Calculated properties

BaSnF6(10-10) [R-3]/Sr3GeO(010) [Pnma] heterointerface
functional: r2SCAN+rVV10 with HSE06 band edges
E_v(BaSnF6) - E_v(Sr3GeO): -6.46 eV
E_c(BaSnF6) - E_c(Sr3GeO): 0.63 eV

Fm-3m CaF2(110) on I41/a BaMoO4(001)
functional: r2SCAN+rVV10 with HSE06 band edges
E_v(CaF2) - E_v(BaMoO4): -1.74 eV
E_c(CaF2) - E_c(BaMoO4): 2.22 eV

PbBi2Te4/BiClTe heterobilayer
functional: r2SCAN+rVV10 with HSE06 band edges
remark: this method failed a lab check: barrier for holes
E_v(BiClTe) - E_v(PbBi2Te4): -0.390 eV

crystalline Hf3ZrN4–amorphous HfSiO4 interface, interfacial oxygen 7 nm⁻²
functional: r2SCAN meta-GGA
remark: a learned potential made the glass
work function of the metal surface exposed by separating the interface: 4.550 eV

I41/amd YSi2(001) on P-3m1 BaMg2P2(10-11)
functional: r2SCAN+rVV10
closest atomic contact across the interface: 2.28 Å
interface dipole: 1.94 eV

Pd3Sn(110) [Pm-3m] on ZnAl2O4(110) [Fd-3m]
functional: r2SCAN+rVV10
closest atomic contact across the interface: 2.18 Å
interface dipole: -0.74 eV

VPt3 on a diamond(001) substrate
functional: r2SCAN meta-GGA
γ_int: 4.15 J/m^2

Mo(110) [Im-3m] contact on ZrS3(001) [P21/m]
functional: r2SCAN+rVV10 with HSE06 band edges
remark: this method failed a lab check: a barrier's change between two metals on one substrate
Schottky barrier height for electrons: 0.06 eV
Schottky barrier height for holes: 1.91 eV